{"formula": "Al2BAs3", "sg": "No. 156", "xc": "PBE", "calculated max. energy gap near E_F [eV]": 0.321, "calculated electronic gap between occupied and empty levels [eV]": 0.321}
{"formula": "ScCu2InO4", "sg": "P-3m1", "xc": "r2SCAN", "calculated max. energy gap near E_F [eV]": 0.956, "calculated electronic gap between occupied and empty levels [eV]": 0.956}
{"formula": "Li4Zn4As3P", "sg": "No. 215", "case": "Zn-site In, 1 out of 8", "xc": "r2SCAN", "calculated max. energy gap near E_F [eV]": 1.024, "calculated electronic gap between occupied and empty levels [eV]": 0.000}
{"formula": "W4SeS7", "case": "sheet", "xc": "HSE06@PBE", "calculated max. energy gap near E_F [eV]": 2.515, "calculated electronic gap between occupied and empty levels [eV]": 2.515}